PBE run on Al₂Ga₄P₃As₃ [Cm, No. 8] finished: HV (empirical estimate) = 6.628 GPa, longitudinal wave speed cL in a polycrystal = 5.637 km s⁻¹, vt (polycrystal) = 3.291 km s⁻¹, elastic Debye temperature θD = 386.6 K
PBEsol run on ordered AlP₀.₂₅Sb₀.₅As₀.₂₅ [I-4, No. 82] finished: HV (empirical estimate) = 5.238 GPa, longitudinal wave speed cL in a polycrystal = 5.438 km s⁻¹, vt (polycrystal) = 3.033 km s⁻¹, elastic Debye temperature θD = 343.0 K